Simulation summary

According to r2SCAN+rVV10, a rearranged form of amorphous InGaZnO4 with OH, after adsorbing 5.2 HCl per nm² (1.16 nm² cell) (remark: a rebuilt layer, which a real surface needn't reach; from a provisional projection; one patch of a glass that a learned potential made) has a back-bond strength as mean ICOHP before modification, Ga–O bonds that stay intact at surface Ga bonding to 1 added Cl of -6.37 eV and a final-state average ICOHP of the unbroken back bonds to O of surface Ga atoms having 1 added Cl neighbors of -5.71 eV. According to r2SCAN+rVV10, initially clean m-WO3(001) after O → 2 F exchange at 5.5 O sites per nm² (lateral cell area of 1.08 nm²) (remark: a rebuilt layer, which a real surface needn't reach; from a provisional projection) has a back-bond strength as mean ICOHP before modification, W–O bonds that stay intact at surface W bonding to 2 added F of -7.03 eV and a final-state average ICOHP of the unbroken back bonds to O of surface W atoms having 2 added F neighbors of -7.26 eV. According to r2SCAN+rVV10, rearranged bare monoclinic ZrO2(001) after adsorption of 8.4 HF/nm² (lateral cell area of 1.07 nm²) (remark: a rebuilt layer, which a real surface needn't reach; from a provisional projection) has a back-bond strength as mean ICOHP before modification, Zr–O bonds that stay intact at surface Zr bonding to 2 added F of -4.97 eV and a final-state average ICOHP of the unbroken back bonds to O of surface Zr atoms having 2 added F neighbors of -3.97 eV. According to r2SCAN+rVV10, α-quartz SiO2(0001) with 9.7 F per nm², after replacing 4.2 O per nm² by 2 F each (1.44 nm² cell) (remark: from a provisional projection) has a back-bond strength as mean ICOHP before modification, Si–O bonds that stay intact at surface Si bonding to 1 added F of -9.15 eV and a final-state average ICOHP of the unbroken back bonds to O of surface Si atoms having 1 added F neighbors of -9.29 eV. At the r2SCAN+rVV10 level, the SrO-terminated, hydroxylated and reconstructed tetragonal SrTiO3(001) surface with two-Sr-bridging OH and lattice OH, after uptake of 0.8 HCl per nm² (lateral cell area of 1.21 nm²) (remark: a rebuilt layer, which a real surface needn't reach; from a provisional projection) shows a back-bond strength as mean ICOHP before modification, Sr–O bonds that stay intact at surface Sr bonding to 1 added Cl of -0.76 eV and a final-state average ICOHP of the unbroken back bonds to O of surface Sr atoms having 1 added Cl neighbors of -0.71 eV.